Computed values

[GGA-PBEsol] bare β-Si3N4(0001), band of the antisymmetric deformation of CH3 bonded to C (mixed with the antisymmetric deformation of CH3 bonded to N; scissor of CH2 bonded to C and N; 10 modes per cell) at the reacting site after the step Hf(NEtMe)4 → Hf(NEtMe)3* + NEtMe*, 1.5 nm² cell (remark: not checked against measurements; the product may have lower forms; rough, from few k-points): IR intensity per cell summed over both in-plane directions = 140 km/mol
[GGA-PBEsol] (101) surface of α-cristobalite SiO2 with 4.9 Q³ silanols/nm², band of the rock of SiH3 bonded to O (2 modes per cell) at the reacting site before the step O-SiH3* + H2O → O-SiH2(OH)* + H2 (earlier: SiH3(NiPr2) binds at O-H and loses NiPr2 as HNiPr2), simulation cell of 1.6 nm² (remark: not checked against measurements): IR intensity per cell with the field normal to the surface = 8.9 km/mol
[GGA-PBEsol] otherwise H-covered Si(110), band of the Si-H stretch of SiH bonded to three Si (one mode per cell) at the reacting site before the step SbH3(g) → SbH2* + H* (at two bonded surface atoms (bare Si and bare Si)), 1.3 nm² cell (remark: not checked against measurements; rough, from few k-points): IR intensity per cell summed over both in-plane directions = 68 km/mol